Q: What does HSE06 give for a Mo substitutional on Ga in alpha-GaN (charge +1, spin 1, about C3v symmetry, nucleus: Ga with 4 N at 1.93 to 1.98 Å, 3.24 Å from the atom with the most spin, mean of 6 alike)?
A: The ⁶⁹Ga quadrupolar coupling constant C$_{Q}$ is 13.6 MHz, the electric field gradient asymmetry parameter is 0.43, the spin-up minus spin-down electron count in the atom's Voronoi cell is 0.012 electrons, the site-projected net spin of s character (PAW sphere) is 0.004 electrons, the local p-channel spin population (PAW-sphere projection) is 0.008 electrons and the d contribution to the site's PAW-sphere spin magnetisation is 0.001 electrons.

Task: estimate the r2SCAN on HSE06 geometries result for a Zn–Zr defect pair (Zn$_{Ga}$–Zr$_{Ga}$) in monoclinic Ga$_{2}$O$_{3}$ (charge +1, spin 1/2, on the Ga site with 4 O at a mean 1.84 Å and the Ga site with 6 O at a mean 2.00 Å, about C1 symmetry, nucleus: Ga with 4 O at 1.81 to 1.90 Å, 1.9 Å from the atom with the most spin).
Answer: ⁶⁹Ga quadrupolar coupling constant C$_{Q}$ 26.6 MHz and spin-up minus spin-down electron count in the atom's Voronoi cell -0.005 electrons